- intermetallic CeIr2 [Fd-3m]: DFT (PBEsol) magnetic moment 0.00 μB per atom